Computed values

When Ti4ZnCoN2 (No. 38) is calculated with OFR2 (remark: doubtful: it includes the strain energy of another functional's geometry), the energy of mixing ΔE_mix (reference states: Ti2ZnN and Ti2CoN, both in space group Cmcm) is -6.039 meV/atom.